Computed values

Crystal	Symmetry	System	Theory	Remark	Substitution energy E_sub [eV]
Al3 In1 N4	P21	silicon-on-nitrogen substitution (site 1 of 4), site fraction 1/16	DFT (PBEsol)	-	6.59
Hg1 Se2 Zn1	P3m1	cadmium-on-zinc substitution (site 4 of 4), site fraction 1/12	rev-vdW-DF2	doubtful: it includes the strain energy of another functional's geometry	0.08
Hf2TiSe2Te4	-	As substituting for Te (next to 3 Hf) in a sheet, 1 in 12	hybrid DFT (HSE06)	doubtful: it includes the strain energy of another functional's geometry	1.05
Au4 Ga1 La2 Si3	P-4m2	lead-on-silicon substitution (4-fold site), site fraction 1/12	r2SCAN+rVV10	-	0.56
Cl2 Fr3 H1	P-3m1	cesium-on-francium substitution (next to 3 Cl and 3 H), site fraction 1/12	hybrid DFT (HSE06)	doubtful: it includes the strain energy of another functional's geometry	-0.16
Al4 Ir1 Pd3	R3	silicon-on-aluminum substitution (next to 6 Al, 2 Ir and 5 Pd), site fraction 1/16	DFT (LDA)	doubtful: it includes the strain energy of another functional's geometry	0.29
Nb5 Ru1	C2/m	molybdenum-on-niobium substitution (site 1 of 3), site fraction 1/20	DFT (r2SCAN)	-	0.37
As2 Ba2 Ge1	P21/c	antimony-on-germanium substitution, site fraction 1/8	DFT (PBEsol)	-	0.55
Al2 C4 Ta3 Zr3	P3m1	tin-on-aluminum substitution (next to 6 Al, 3 Ta and 3 Zr), site fraction 1/6	optB88-vdW	doubtful: it includes the strain energy of another functional's geometry	-0.13
NpIrSn	P-62m	Sb substituting for Sn, 1 in 9	DFT (PBEsol)	-	0.00
Cd1 Hg2 Te3	Pmm2	iodine-on-tellurium substitution (site 2 of 4), site fraction 1/12	DFT (r2SCAN)	doubtful	0.15
Mg1 O5 Zn4	Immm	cadmium-on-zinc substitution (site 1 of 2), site fraction 1/20	SevenNet-0 (machine-learned potential)	-	1.08
Ba1 Cu1 Sn1	P63/mmc	gold-on-copper substitution, site fraction 1/8	r2SCAN+rVV10	-	-0.98
Pd5 Se1 Sn1	P4/mmm	germanium-on-tin substitution, site fraction 1/4	SevenNet-0 (machine-learned potential)	-	0.47
Ti2C	I41/amd	Li substituting for Ti, 1 in 16	PET-MAD-S 1.6 (machine-learned potential)	-	2.44
I2 S2 Ti1	-	chlorine-on-sulfur substitution (site 1 of 2) in a sheet, site fraction 1/12	DFT (r2SCAN)	-	0.25
Fe1 O4 V1	Pnc2	lead-on-iron substitution, site fraction 1/4	DFT (PBEsol)	not the ground state	0.99
Ga4 Y3 Zn2	C2/m	tantalum-on-yttrium substitution (site 2 of 2), site fraction 1/9	vdW-DF3-opt1	doubtful: it includes the strain energy of another functional's geometry	2.17
Cu2 In2 S5 Zn1	P1	thallium-on-indium substitution (site 1 of 2), site fraction 1/8	PET-OMat-S (machine-learned potential)	-	1.10
Al2 Fe1 Mn1 Rh4	P4/mmm	magnesium-on-manganese substitution, site fraction 1/4	SevenNet-0 (machine-learned potential)	-	-1.25
HfSn3S7Se	Cm	As substituting for S (site 5 of 7), 1 in 14	DFT (LDA)	doubtful: it includes the strain energy of another functional's geometry	2.03
Ba4As	R-3m	La substituting for Ba (12-fold site), 1 in 28	r2SCAN+SOC	doubtful: it includes the strain energy of another functional's geometry	1.18
Co5 Fe4	I4/mmm	manganese-on-iron substitution, site fraction 1/12	DFT (r2SCAN)	-	0.03
TiS3	P21/m	Sc substituting for Ti, 1 in 8	rev-vdW-DF2	-	-0.11
Ge3N4	P31c	Cr substituting for Ge (site 2 of 2), 1 in 12	MACE-MPA-0 (machine-learned potential)	-	0.26
Ge2 Si7 Sn3	P3m1	carbon-on-silicon substitution (site 7 of 7), site fraction 1/21	DFT (PBEsol)	-	1.17
Ga1 In1 S1 Se1	C2/m	arsenic-on-sulfur substitution, site fraction 1/6	GAM	doubtful: it includes the strain energy of another functional's geometry	1.69
D022 TiAl3	I4/mmm	palladium-on-aluminum substitution (site 2 of 2), site fraction 1/27	PET-MAD-S 1.6 (machine-learned potential)	-	-0.36
M-type LuTaO4	-	chromium-on-lutetium substitution, site fraction 1/4	DFT (PBEsol)	-	6.04
CdHg2S3	Cc	P substituting for S (site 3 of 3), 1 in 18	r2SCAN+D3(BJ)	-	1.81
Ge4 La3 Pd4	C2/m	gallium-on-germanium substitution (5-fold site), site fraction 1/12	DFT (PBEsol)	-	0.19
Nb1 S2 Te2 W1	-	selenium-on-sulfur substitution (next to 2 Nb and 1 W) in a sheet, site fraction 1/12	SevenNet-0 (machine-learned potential)	-	0.34